Crystal; Space group; Method; Magnetic moment [μB/atom]
Na5K2O2Br3; I4/mmm; DFT-PBEsol; 0.0
yttrium copper telluride (YCuTe2); R-3m; DFT-r2SCAN; 0.0
cesium protactinium oxide (CsPaO3); Cmcm; r2SCAN+rVV10; 0.0
2H-PbI2; P-3m1; r2SCAN+rVV10; 0.0
sodium mercury fluoride (NaHgF3); R3c; DFT-r2SCAN; 0.0
Si2O3Cl2; P321; r2SCAN+rVV10; 0.0
Rb2HgO2; I4/mmm; DFT-r2SCAN; 0.0
cesium lithium zinc antimonide (CsLiZn2Sb2); P-3m1; DFT-r2SCAN; 0.0